DFT results

* ThNCl(001) slab [No. 129]: HSE06, with the vacuum from r2SCAN ionisation energy by HSE06 6.49 eV, electron affinity by HSE06 2.80 eV